Computed values

At the r2SCAN+rVV10 level, a lithium-on-magnesium substitution in ordered Mg₀.₇₅Cd₀.₂₅Te (P4̄3m, #215) (ordered alloy) shows a nearest-neighbor Li-Te distance (charge state +1) of 2.61 Å, a Li dopant offset from the lattice site at q = +1 of 0.55 Å, a nearest-neighbor Li-Te distance (charge state 0) of 2.67 Å and a Li dopant offset from the lattice site at q = 0 of 0.22 Å.